Simulation summary

Within PET-OMat-S (machine-learned potential), triclinic K<sub>2</sub>MnHgCl<sub>6</sub> (space group P-1, no. 2) (remark: not the ground state) is found to have an E<sub>form</sub> of -1.46 eV per atom. Nb3Co2RuSi3 (space group Amm2) was studied in DFT-PBEsol, where its E<sub>form</sub> equals -0.70 eV per atom.